{"compound": "tetragonal H4NBr", "system": "uniaxial strain ε = -0.75% along [100]", "method": "rVV10", "softest optical mode frequency at q = 0 (negative if unstable) [cm^-1]": 74.67}
{"compound": "Al3InSe4", "space_group": "Pm-3m", "method": "HSE06", "softest optical mode frequency at q = 0 (negative if unstable) [cm^-1]": 58.63}
{"compound": "RbCa3ZnPAs2", "space_group": "No. 25", "method": "PET-OMAD-S (machine-learned potential)", "softest optical mode frequency at q = 0 (negative if unstable) [cm^-1]": -57.01}
{"compound": "TiIrAgAl6", "space_group": "No. 99", "method": "PBEsol", "softest optical mode frequency at q = 0 (negative if unstable) [cm^-1]": 62.79}
{"compound": "Ca2MgS3", "space_group": "P-3m1", "method": "r²SCAN", "softest optical mode frequency at q = 0 (negative if unstable) [cm^-1]": 128.2, "Tr(κ_L)/3 at 300 K [W m-1 K-1]": 9.093, "κ_L perpendicular to c at 300 K [W m-1 K-1]": 8.351, "lattice contribution to the c-axis thermal conductivity at 300 K [W m-1 K-1]": 10.58, "average lattice thermal conductivity of the isotopically pure crystal at 300 K [W m-1 K-1]": 9.418}
{"compound": "half-Heusler HfPdSn", "space_group": "F-43m", "method": "PET-MAD-S 1.6 (machine-learned potential)", "softest optical mode frequency at q = 0 (negative if unstable) [cm^-1]": 150.4}
{"compound": "InGa6P7", "space_group": "No. 160", "system": "at 2 GPa", "method": "PBEsol", "softest optical mode frequency at q = 0 (negative if unstable) [cm^-1]": 39.29}
{"compound": "CuGaW2O6", "space_group": "R3", "method": "r²SCAN", "softest optical mode frequency at q = 0 (negative if unstable) [cm^-1]": -231.1}